First-principles data

## bixbyite In2O3 (Ia-3), Mg on In's site next to Si on In's site, charge 0, C1 symmetry, local vibrational mode: the 2nd highest of 6 found about its light atoms, mainly a stretch of O-Si
r2SCAN meta-GGA results
remark: the structure may be metastable in r2SCAN; further local modes may be missing
mode kinetic energy fraction on O at 1.69 Å from the defect Si atom (higher value of 2 such neighbors): 0.53
fractional contribution of the defect's silicon atom to the kinetic energy of the mode: 0.20
proportion of the vibrational mode's kinetic energy carried by an O neighbour 1.69 Å away from the Si of the defect (lesser share of 2 such neighbours): 0.17
modal KE fraction (O neighbour, 1.67 Å from defect Si): 0.04
angle of the mode eigenvector to a ⟨110⟩ axis at the defect's silicon atom: 12 deg

## HCOOH* → COOH* + H* on Mo(110) precovered with 5.3 I/nm², surface cell area 1.12 nm²
r²SCAN+rVV10//rev-vdW-DF2 results
remark: the same calculation in rev-vdW-DF2 missed its lab check on clean surfaces' barriers; the barrier may be too high, as the path starts above the reactants' lowest state; the layer rearranges into a higher form than its reference, and a lower one may exist
forward activation barrier from the adsorbed reactant: 0.40 eV
reverse reaction barrier with respect to separately adsorbed products: 0.96 eV
ETS(covered) − ETS(clean), both relative to the gas phase: 0.84 eV

## [Mn(C2H7NO)(H2O)4]2+ = [Mn(C2H7NO)(OH)(H2O)3]+ + H+ (aqueous), ligand, in any protonation state: ethanolamine
ωB97M-V/SMD//B3LYP-D4 with 12 explicit outer waters results
remark: this method missed its lab check; the method's mean absolute error on like measurements is 1.6 log units; a structure keeps a stray imaginary mode
pKa (25 °C): 7.7
standard Gibbs free energy of reaction at 25 °C: 44.0 kJ mol⁻¹

## baddeleyite-type hafnium oxide, defect pair of a S-on-O substitution and a La-on-Hf substitution (S_O–La_Hf), charge 0, spin 1/2, on the O site with 3 Hf at a mean 2.08 Å, about C1 symmetry, nucleus: Hf with 6 O at 2.05 to 2.20 Å and 1 S at 2.49 Å, 2.49 Å from the atom with the most spin
DD-PBE0 on HSE06 geometries results
remark: this charge is never the stable one; the isotropic part lacks core polarization
isotropic hyperfine coupling constant of ¹⁷⁷Hf: -11.6 MHz
¹⁷⁷Hf dipolar HFC A_dip (A∥ = A_iso + 2A_dip): -0.61 MHz

## m-zirconia, Se-on-O substitution (Se_O), O site with Zr coordination number 4 and average bond distance 2.21 Å, supercell moment 0 μB for charge +4, 1 μB for charge +3, metastable atomic arrangement for charge +3
r2SCAN meta-GGA results
remark: it has rearranged away from the named sites; one charge is never the lowest (negative U); the carrier changes its orbital on the way; from an extrapolated curve; such barriers missed their lab check, and real ones can be far lower
Eb,n (classical, CC diagram, q = +4 before capture): 0.04 eV

## single Mg adatom on monolayer WSe2
DFT (PBEsol) results
remark: the same calculation in r2SCAN+rVV10 missed its lab check on metal adatoms
atomic adsorption energy with respect to the isolated atom (negative means binding): -0.302 eV

## alpha-alumina, Hg-on-Al substitution (Hg_Al), charge +2, spin 1/2, about C1 symmetry, nucleus: O with 3 Al at 1.84 to 1.96 Å and 1 Hg at 2.10 Å, 4.22 Å from the atom with the most spin
HSE06 hybrid DFT results
¹⁷O principal hyperfine coupling constant (smallest in magnitude): 3.65 MHz
¹⁷O A-tensor eigenvalue of intermediate magnitude: 3.79 MHz
largest-magnitude principal value of the ¹⁷O hyperfine tensor: -128 MHz
A_iso^core(¹⁷O): 37.0 MHz

## Sr,W-codoped polar orthorhombic ZrO2 (Pca2₁) with 6.25% Sr and 6.25% W on the cation sites, fully relaxed, one Zr28Sr2W2O64 special quasirandom structure (SQS), single-domain, x_1 along the long axis and x_3 along P, with P referenced to fluorite
HSE06 hybrid DFT results
remark: not checked against measurements
elastic modulus C11: 238 GPa
elastic modulus C22: 341 GPa
elastic modulus C33: 353 GPa
elastic modulus C23: 114 GPa
elastic modulus C13: 69 GPa
elastic modulus C12: 86 GPa

## alpha-quartz germanium dioxide (P3121), Mg-on-Ge substitution (Mg_Ge), charge +1, spin 3/2, about C2 symmetry, nucleus: Ge with 4 O at 1.73 to 1.75 Å, 4.03 Å from the atom with the most spin, mean of 2 alike
PBEsol on HSE06 geometries results
remark: a lower, rearranged state exists; the ground state is unsure; the isotropic part lacks core polarization
isotropic ⁷³Ge hyperfine constant: 4.47 MHz
⁷³Ge axial hyperfine parameter b (defined by A∥ = a + 2b): 0.01 MHz

## α-cristobalite SiO2(101) surface with 4.9 single silanol groups/nm², reaction O-H* + SiH3(NEt2) → O-SiH3* + HNEt2 (first ligand exchange), 1.63 nm² supercell
transition-state theory on HSE06-D3(BJ)//r²SCAN+rVV10 with a CCSD(T) cluster correction results
remark: r2SCAN+rVV10 missed its lab check on barriers
log10 k for the surface reaction of the adsorbed reactant (k in s⁻¹, 100 °C): 7.1
log10 k for the surface reaction of the adsorbed reactant (k in s⁻¹, 200 °C): 8.1
log10 k for the surface reaction of the adsorbed reactant (k in s⁻¹, 300 °C): 8.8
log10 k for the surface reaction of the adsorbed reactant (k in s⁻¹, 400 °C): 9.2

## Ga-Zn-O in the amorphous phase (Ga:Zn at. ratio 2:1), O atom (bonded to 2 Ga and 2 Zn; 3.80 Å from the defect) at an O vacancy (charge +2; the missing O was bonded to 2 Ga and 1 Zn; nearest metals Zn at 1.9 Å, Ga at 2.5 Å, Ga at 2.8 Å, Ga at 2.8 Å and Ga at 3.2 Å)
LAK on r²SCAN geometries results
remark: such values missed their lab check; a learned potential made the glass
¹⁷O C_Q: 1.64 MHz

## bare rutile SnO2(110), ordered monolayer of the sulfonic acid C10H5F17O3S (R-SO3H → RSO3* + H*, R = 1H,1H,2H,2H-perfluorodecyl, H* on a surface anion), 1.86 molecules per nm², 2 per cell
optB88-vdW on rev-vdW-DF2 geometries results
remark: not checked against measurements; sensitive to the slab's thickness
ΔE_rxn per molecule (vs uncoated surface + gas, negative if favourable): -4.17 eV

## divanadium nitride (V2N) (P-31m), one F atom captured by the N monovacancy, most stable of the nonequivalent N vacancy sites, F neighboring 6 V
PBEsol on rescaled r²SCAN geometries results
remark: not checked against measurements
Eb of interstitial F to the vacancy (no ZPE, Eb > 0 for attraction): 1.39 eV
Eb(F–vacancy) for interstitial F (positive = bound, incl. r²SCAN ZPE): 1.38 eV

## CHF3 on clean GaAs(110), molecular adsorption, coverage 0.74 nm⁻²
HSE06-D3//r²SCAN+rVV10 results
remark: the same calculation in r2SCAN+rVV10 missed its lab check
adsorption energy (negative if bound): -0.26 eV

## intermediate of the gas-phase protolysis Rh(hfac)(CO)2 + N2H4 → Rh(NH2NH)(CO)2 + Hhfac, singlet, whose only reacting bonds are the old H-N and the new Rh-N; Hhfac: hexafluoroacetylacetone (enol), hfac: hexafluoroacetylacetonate
ωB97M-V//ωB97X-D3(BJ) results
remark: not checked against measurements
enthalpy change from the free reactants at 298 K: 12.7 kJ mol⁻¹

## isolated Co adatom on the single-layer Cu0.75Co0.25/Cu(100) surface alloy
RPBE results
remark: the same calculation in r2SCAN+rVV10 missed its lab check on metal adatoms; the added element's arrangement is assumed
atomic adsorption energy with respect to the isolated atom (negative means binding): -3.040 eV

## clean In0.5Ga0.5As(110) surface, etch step *AsH2 + *AsH → *As + AsH3(g) (AsH3 forming from AsH2 and a neighbouring AsH; once the site has reacted with 3 HCl), 1.46 nm² surface cell
RPBE//r²SCAN+rVV10 results
remark: not checked against measurements; a higher saddle may lie on the way; the alloy is an ordered stand-in; the initial surface may have a lower form; the saddle covers only a later part of the step
kinetic barrier: 1.08 eV

## In-Ga-Zn oxide (amorphous, 3:2:1 metal atomic ratio), Ga atom (bonded to 4 O; 3.07 Å from the defect) at an O vacancy holding one H (charge -1; as H on metal; the missing O was bonded to 2 In, 1 Ga and 1 Zn; nearest metals Ga at 2.1 Å, In at 2.1 Å, Zn at 2.5 Å, In at 2.5 Å and In at 3.6 Å)
HSE06 on r²SCAN geometries results
remark: such values missed their lab check; a learned potential made the glass; metals trap two of the electrons, and in HSE06 such forms are almost never as stable as charge +1; includes a lasting rearrangement of the glass
⁷¹Ga quadrupolar coupling constant C_Q: -12.3 MHz

## the reaction CHCHCCO* → CHCHC* + CO* on Rh(100)
r²SCAN+rVV10//rev-vdW-DF2 results
remark: not checked against measurements
ΔE of reaction with adsorbates at infinite separation: -0.66 eV

## Y atom inserted into amorphous In2O3, defect charge +3, EF at mid-gap, mean over cells (lowest-energy site in each)
HSE06 on r²SCAN geometries results
remark: not checked against measurements; a learned potential made the glass
dissolution energy with respect to a free Y atom: -13.41 eV

## surface reaction SiF3I_ads → SiF3_ads + I_ads on CoSi2(110), Co/Si termination
harmonic transition-state theory on r²SCAN+rVV10//rev-vdW-DF2 results
remark: the same calculation in rev-vdW-DF2 missed its lab check on barriers
log10 of the forward rate constant in s⁻¹ at 200 °C: 9.0
log10 of the forward rate constant in s⁻¹ at 300 °C: 9.6
log10 of the forward rate constant in s⁻¹ at 400 °C: 10.0
log10 of the reverse reaction rate per site in s⁻¹ at unit coverages and 300 °C: -2.9
log10 of the reaction probability per gas-surface collision at 300 °C: -2.0

## β-Si3N4(0001) with 6.0 NH2 and 6.0 NH per nm², O atom (in a molecule with no bond to the surface; bonded to C; accepting an H bond from N, accepting an H bond from O) of intact adsorbed 2,2,6,6-tetramethyl-3,5-heptanedione (enol), coverage 0.67 per nm²
PBEsol ΔSCF on r²SCAN+rVV10 geometries results
remark: its lab check passed, but had no case like this; less sure, as electrons probably drifted into a level that the hole pulls down
EB(O 1s) (adsorbate-free surface E_vac = 0, calibrated to one experimental line): 536.39 eV

## niobium carbide (NbC) (Fm-3m), Re_i migration
optB86b-vdW on r²SCAN geometries results
remark: not checked against measurements
activation energy for migration in three dimensions: 0.75 eV
dissolution energy of Re at the rate-limiting saddle point (reference: bulk rhenium): 10.02 eV

## H-terminated Si(110) (one H per surface Si atom), etch step (*Si)(*SiH)2SiH + F(g) → (*Si)(*SiH)2Si• + HF(g) (F• taking H), 1.25 nm² surface cell
rev-vdW-DF2//r²SCAN+rVV10 results
remark: not checked against measurements
reaction energy from separated reactants to separated products: -2.74 eV
energy of the adsorbed products relative to the separated reactants: -2.94 eV
desorption energy E_des of the volatile product: 0.21 eV

## In-Zn-O in the amorphous phase (In:Zn at. ratio 2:1), O atom (neighbours Zn at 1.94 Å (which has 4 O), In at 2.09 Å (6 O), In at 2.27 Å (6 O), In at 2.30 Å (6 O)), sample 3, generated by quenching, no defect introduced, smeared by 1 eV, energy axis anchored to the peak position measured for ZnO
r²SCAN with a full core hole results
remark: not checked against measurements; a learned potential made the glass
O K-edge absorption cross section at the 1st of 4 peaks: 0.98 Mb
O K-edge absorption cross section at the 2nd of 4 peaks: 0.78 Mb
photoabsorption cross-section σ at the 3rd of 4 O K-edge peaks: 0.56 Mb
oxygen K-edge X-ray absorption cross section at peak 4 of 4: 0.34 Mb

## beta-gallium oxide (C2/m), defect pair of a Mg-on-Ga substitution and a Fe-on-Ga substitution (Mg_Ga–Fe_Ga), charge +1, spin 3/2, on the Ga site with 6 O at a mean 2.00 Å and the Ga site with 6 O at a mean 2.00 Å, about C1 symmetry, nucleus: O with 1 Fe at 1.75 Å, 1 Ga at 1.92 Å and 1 Mg at 2.17 Å, 1.75 Å from the atom with the most spin
r²SCAN on HSE06 geometries results
remark: the ground state is unsure; in a test radical the isotropic part was over 25% off the all-electron value
isotropic ¹⁷O HFCC: -13.1 MHz
anisotropic ¹⁷O hyperfine coupling constant b (A∥ = a + 2b): 8.75 MHz

## IGZO (InGaZnO4) (P2/m), defect pair of a Zn-on-Ga antisite and a Ga-on-Zn antisite (Zn_Ga–Ga_Zn), ordered cations, spin moment of 1 μB in the +1 charge state and 0 μB in the 0 charge state, with the 0 state in a metastable geometry
HISS results
remark: such values missed their lab check
structural relaxation energy of the q = +1 state from the atomic positions of the q = 0 state: 1.01 eV
dimensionless Huang–Rhys coupling constant S for the defect relaxing in charge state +1 from its charge 0 geometry: 31
effective vibrational quantum ħΩ at charge +1 along the generalized coordinate Q between charge states +1 and 0: 28 meV
structural relaxation energy of the q = 0 state from the atomic positions of the q = +1 state: 1.32 eV
dimensionless Huang–Rhys coupling constant S for the defect relaxing in charge state 0 from its charge +1 geometry: 37
effective vibrational quantum ħΩ at charge 0 along the generalized coordinate Q between charge states +1 and 0: 32 meV

## F-doped (10-13)[1-210] symmetric tilt GB in hcp Ru, one impurity atom per 0.67 nm²
r2SCAN meta-GGA results
remark: only its sign was checked against measurements; the host has moments that may be an artifact
Δ(2γ_int) per solute atom in the Rice-Wang model, solute at its most stable site on either fracture surface (negative = embrittling): -3.94 eV
Δ(2γ_int), solute at its most stable site on either fracture surface: -0.95 J/m²

## gaseous Zn(acac), name: (acetylacetonato)zinc
binary-encounter-Bethe (BEB) theory on G0W0 levels//ωB97X-D3(BJ) results
remark: this method missed its lab check
maximum total ionisation cross section by electron impact: 18.2 Å²

## Nb substituted at the Hf position in non-crystalline Hf41Si11N48, sample mean, one value per site
r2SCAN meta-GGA results
remark: not checked against measurements; a learned potential made the glass; the electronic state varies in some hops; sites were chosen for an easy hop of the host's atom
Em into a neighbouring V_Hf: 1.67 eV
Q − Q_self for the vacancy hop, with Hf as the self-diffusing atom (barrier difference less binding): 0.17 eV

## In-Ga-Zn oxide (amorphous, 2:3:1 metal atomic ratio), Zn atom (bonded to 4 O at 1.87 to 2.15 Å), undefected host, quenched structure no. 8
r²SCAN with semicore states results
remark: such values missed their lab check; a learned potential made the glass
electric quadrupole interaction constant C_Q(⁶⁷Zn): 34.3 MHz

## amorphous Si2N2O terminated with 1.7 NH2, 3.4 OH and 3.4 NH groups per nm², etch step (*O)2Si(OH)2 + H2O(g) → (*O)Si(OH)3 + *OH (H2O breaking the Si-O back bond, with a neighbouring group of the surface as the proton's relay; once the site has reacted with 1 H2O), reaction site: Si, initial bonds to O: 1.60, 1.63, 1.63 and 1.63 Å, bond broken: 1.63 Å, cell area: 1.18 nm²
r²SCAN+rVV10 results
remark: not checked against measurements; one patch of a glass that a learned potential made; one site of one small amorphous model; the surface is metastable, as it has a lower form
adsorption energy ΔE_ads of the unreacted species (more negative = more strongly bound): -0.80 eV
reaction energy from separated reactants to product at the most favorable site found: -1.04 eV